First-principles data

NiSb on top of BeTe(110) by DFT (r2SCAN) -> interface energy 0.973 J/m²
Zn on top of ZnS(001) by DFT (r2SCAN) -> interface energy 0.732 J/m²
Sc on top of CdZnTe2(001) by DFT (r2SCAN) -> interface energy -1.36 J/m²
Pt on InGaP2(001) by DFT (r2SCAN) -> interface energy -1.16 J/m²